ScInBi2O6 in R3
functional: GGA-PBE
formation energy per atom: -1.87 eV/atom

TiGeC2 in P6_3mc, at 6 GPa
functional: HSE
theoretical energy gap: 1.91 eV